Calculated properties

## Ag3InAl2Se6 [I-4], mobile electrons
HSE06 + SOC results
Seebeck coefficient at 300 K (doping 1e+18 per cm³): -258 μV/K
Seebeck coefficient at 300 K (doping 1e+19 per cm³): -96 μV/K
Seebeck coefficient at 300 K (doping 1e+20 per cm³): -25 μV/K

## Y6CoBr10 [P-1]
r2SCAN+rVV10 results
formation energy: -1.78 eV per atom